GGA-PBEsol gives TiRuSi (Pnma, orthorhombic) an average DOS within approximately ±0.4 eV of the Fermi level of 0.597 states/eV per atom, an arithmetic mean of the Voigt and Reuss shear moduli of 78.69 GPa, a Hill Young's modulus E_H of 209.4 GPa, a VRH Poisson's ratio of 0.331, a polycrystalline longitudinal sound velocity of 6.708 km s⁻¹ and a transverse elastic wave velocity in the polycrystal of 3.373 km s⁻¹.

DFT-LDA gives WMo3 (Immm) an average DOS within approximately ±0.4 eV of the Fermi level of 0.624 states/eV per atom.

GGA-PBEsol predicts that La2Zn3Cd (P-6m2, hexagonal) has an average DOS within approximately ±0.4 eV of the Fermi level of 0.798 states/eV per atom, an arithmetic mean of the Voigt and Reuss shear moduli of 25.78 GPa, a Hill Young's modulus E_H of 66.82 GPa, a maximum zone-centre vibrational frequency of the computational cell of 168.7 cm-1, a VRH Poisson's ratio of 0.296 and a polycrystalline longitudinal sound velocity of 3.514 km s⁻¹.

GGA-PBEsol gives Mg2ZrIn (C2/m, monoclinic) an average DOS within approximately ±0.4 eV of the Fermi level of 0.475 states/eV per atom and a maximum zone-centre vibrational frequency of the computational cell of 289.0 cm-1.

r2SCAN-L gives TaCr2S6 (C2/m) an average DOS within approximately ±0.4 eV of the Fermi level of 0.468 states/eV per atom, a spin polarisation of the electronic states near the Fermi level of 73.12 % and a largest local spin magnetic moment μ_spin of 2.684 Bohr magnetons.

HSE12s predicts that Sc3Ru2Ga (P4/mmm, tetragonal) has an average DOS within approximately ±0.4 eV of the Fermi level of 0.374 states/eV per atom.

DFT-LDA gives TiSSe (P3m1) an average DOS within approximately ±0.4 eV of the Fermi level of 0.547 states/eV per atom.

mBEEF gives Al3In5 (Amm2, orthorhombic) an average DOS within approximately ±0.4 eV of the Fermi level of 0.443 states/eV per atom.

HSE06 hybrid DFT gives TiMo3S5Se3 (P3m1, trigonal) an average DOS within approximately ±0.4 eV of the Fermi level of 0.352 states/eV per atom.

N12 predicts that CaYTeSe (Cm, monoclinic) has an average DOS within approximately ±0.4 eV of the Fermi level of 0.389 states/eV per atom.

WC predicts that MnCu (P4/mmm, tetragonal) (cell parameters taken from MnPd) has an average DOS within approximately ±0.4 eV of the Fermi level of 0.687 states/eV per atom and a largest local spin magnetic moment μ_spin of 3.499 Bohr magnetons.

HISS predicts that Pd10ZnIn (C2/m, monoclinic) has an average DOS within approximately ±0.4 eV of the Fermi level of 0.657 states/eV per atom.

optB88-vdW predicts that V6CN5 (Amm2, orthorhombic) has an average DOS within approximately ±0.4 eV of the Fermi level of 0.214 states/eV per atom.

GGA-PBEsol gives MnVCo6Ga4 (C2/m, monoclinic) an average DOS within approximately ±0.4 eV of the Fermi level of 0.643 states/eV per atom, a spin polarisation of the electronic states near the Fermi level of 30.58 % and a largest local spin magnetic moment μ_spin of 2.892 Bohr magnetons.

HISS predicts that LiPd2Cu9 (P-3m1, trigonal) has an average DOS within approximately ±0.4 eV of the Fermi level of 0.198 states/eV per atom.

GGA-PBEsol predicts that Pd4Pt4Ag (I4/mmm, tetragonal) has an average DOS within approximately ±0.4 eV of the Fermi level of 1.438 states/eV per atom, an arithmetic mean of the Voigt and Reuss shear moduli of 72.25 GPa, a Hill Young's modulus E_H of 196.1 GPa, an elastic stiffness c11 of 324.9 GPa, an elastic stiffness c12 of 155.4 GPa and an elastic stiffness c13 of 201.2 GPa.